First-principles data

1. 4H-silicon carbide (P6_3mc), Cl_C–As_Si center, on the hexagonal site of Si and the quasi-cubic site of C, magnetic moment 0 μB at charge +2 and 1 μB at charge +1, metastable configuration at charge +1: HISS (remark: such barriers missed their lab check, and real ones can be far lower) classical activation energy for hole capture at charge +1, from the CC diagram 2.33 eV, ΔEb for h⁺ capture (Marcus), initial charge state +1 1.69 eV